Computed values

crystal  space group  system  theory  result
ordered TiGa0.2Al0.8  P4/mmm  -  DFT-r2SCAN  400–700 nm absorption cross section per volume of a sphere in water in the small-particle limit 16 μm²/μm³; 700–1350 nm absorption cross section per volume of a sphere in water in the small-particle limit 7.1 μm²/μm³
HfZr4O  C2/c  -  DFT-r2SCAN  elastic stiffness constant C46 -7.8 GPa
CaRu3B2  P6/mmm  -  DFT-r2SCAN  ρλ along the worst axis 16.0 ×10⁻¹⁶ Ω m²; current spin polarisation P 12 %
Rb3PaO4  Cmmm  -  DFT-r2SCAN  E_form -2.59 eV/atom
Cs2PaNpSe4  P2/m  237Np Mössbauer effect  r2SCAN+rVV10  Np Mössbauer shift δ (w.r.t. NpAl2) 25 mm/s
Mg2Cu3Ga2  C2/m  -  DFT-r2SCAN  ħω_p 5.87 eV; root mean square (RMS) electron velocity on the Fermi surface 9.28 ×10⁵ m/s; resistivity–mean free path product (ρλ) 14.0 ×10⁻¹⁶ Ω m²; smallest principal plasma frequency 4.41 eV; ħω_p (max) 7.06 eV; resistivity × MFP along the best axis 10.6 ×10⁻¹⁶ Ω m²
AuSn4Se2S  P2/m  -  r2SCAN+rVV10  zz component of the S electric-field-gradient tensor in its principal axis system 0.84 ×10²¹ V/m²; electric field gradient asymmetry η at the sulfur nucleus 0.99; modulus of the sulfur nuclear quadrupole coupling e²Qq/h 1.40 MHz; S NQR frequency ν_NQR (highest line) 0.809 MHz
Ce2RhIr3Si4  P-4m2  -  DFT-r2SCAN  cell volume per atom 17.0 Å³/atom
ZnSn3(P2O7)2  P21/c  -  r2SCAN shifted to the HSE06 gap  direct-transition absorption onset at α = 1 × 10⁴ cm⁻¹ 3.05 eV; calculated absorption edge offset above Eg 0.12 eV; direct-transition absorption onset at α = 10 × 10⁴ cm⁻¹ 3.05 eV; α_dir(589 nm) 0.00 per μm; limiting efficiency of a 0.5-micrometre-thick solar cell based on the direct absorption spectrum 3.0 %
Ba3Ag2Ge2  C2/m  -  DFT-r2SCAN  R at λ = 450 nm 38 %; R at λ = 550 nm 46 %; R at λ = 633 nm 43 %; R at λ = 650 nm 43 %
C12H18Cu4I4N4  P-1  -  r2SCAN+rVV10  ⟨V_Bader⟩(N) 11.5 Å³; ⟨V_Bader⟩(H) 6.2 Å³; ⟨V_Bader⟩(Cu) 14.8 Å³; ⟨V_Bader⟩(C) 8.8 Å³; ⟨V_Bader⟩(I) 41.0 Å³
Sc2RhAu  P4/mmm  -  DFT-r2SCAN  width of the photon-energy range with hyperbolic dispersion 0.00 eV; mean imaginary dielectric constant ε₂ due to interband transitions at wavelengths of 800 to 2500 nm 16